First-principles data

At the PBE+D3(BJ) level, Se2Te6VW3 (Pm) shows a theoretical band gap of 0.00 eV.
At the PBE+D3 level, ordered In0.75Ga0.25Se (P3m1) shows a theoretical band gap of 0.26 eV.